Q: What does r2SCAN+rVV10 give for the Lu2In (10-10) surface [#194]?
A: The work function is 3.68 eV.